DFT results

r2SCAN meta-GGA gives the (001) facet of tetragonal C1 Cr2 Ni2 Se2 Si6 Th4 (#139) a work function Φ of 4.43 eV. r2SCAN meta-GGA gives SrLa5Al5MoO18 (P4mm) a net magnetization of 0.00 Bohr magnetons per atom.